Q: What does r2SCAN+rVV10 give for P4O6S4 [I-4c2]?
A: The effective mass of electrons is 1.00 m₀.

Q: What does r2SCAN+rVV10 give for TcRb2Br5F [I4mm, No. 107]?
A: The effective mass of electrons is 14.00 m₀.